{"compound": "α-cristobalite SiO2(101) with a single-silanol density of 4.9 nm⁻²", "system": "band of the Si-O stretch of OH bonded to Si (mixed with the motion of the slab's own bonds; 4 modes per cell) at the reacting site before the step Mg-O-H* + HfCl4 → Mg-O-HfCl3* + HCl (earlier: MgCp2 binds at O-H and loses Cp as CpH, then H2O replaces the grafted group's Cp with OH, releasing CpH), cell area 1.6 nm²", "method": "DFT-PBEsol", "remark": "such values missed their lab check in r2SCAN+rVV10; other bonds also changed, which the equation doesn't show", "intensity-weighted mean harmonic frequency [cm-1]": 884}